| formula | symmetry | method | result |
|---|---|---|---|
| rhombohedral LiCa2InCl6 (lithium calcium indium chloride) | R3, no. 146 | r2SCAN+rVV10 | density-of-states mass of conduction electrons 1.1 m_0; N_C (300 K) 2.9e+19 cm^-3; energy offset of the second conduction band from the first 1.25 eV; hole effective mass 4.5 m_0; valence band DOS mass 9.5 m_0; effective density of states in the valence band at 300 K 7.4e+20 cm^-3 |
| triclinic Ca4 Co3 Ni1 O24 Si8 | P1, no. 1 | r2SCAN+U shifted to the HSE06 gap | refractive index at 589 nm in a direction 33° from the a axis 1.72; index of refraction at 47° to the b-axis for a wavelength of 589 nm 1.74; n(589 nm) at 45° from c 1.75 |